Calculated properties

Calculations on an O atom (neighbours Zn at 1.98 Å (which has 5 O), In at 2.19 Å (4 O), In at 2.23 Å (6 O), In at 2.29 Å (5 O); 3.08 Å from the defect) at an O vacancy (charge +1; the missing O was bonded to 2 In and 2 Zn; nearest metals Zn at 2.0 Å, In at 2.0 Å, In at 2.1 Å, Zn at 2.2 Å and Zn at 3.1 Å) in In-Ga-Zn oxide (amorphous, 5:1:6 metal atomic ratio) with DFT (r2SCAN) (remark: a learned potential made the glass; it may ionize in a larger cell; this form is never the stable one in HSE06) yield a spin-up minus spin-down s-electron count in the atomic PAW sphere of 0.007 electrons and a p-electron spin moment of the atom within its PAW sphere of 0.065 electrons.
With HSE06 on r²SCAN geometries, we obtain for an O atom (neighbours Ga at 1.87 Å (which has 3 O), Zn at 1.90 Å (3 O), In at 2.11 Å (5 O); 2.89 Å from the defect) at an O vacancy (charge +1; the missing O was bonded to 2 In, 1 Ga and 1 Zn; nearest metals Ga at 1.9 Å, In at 2.1 Å, Zn at 2.5 Å, In at 2.7 Å and Ga at 3.0 Å) in In-Ga-Zn oxide (amorphous, 1:1:2 metal atomic ratio) (remark: a learned potential made the glass; this form is never the stable one in HSE06) a spin-up minus spin-down s-electron count in the atomic PAW sphere of 0.006 electrons and a p-electron spin moment of the atom within its PAW sphere of 0.037 electrons.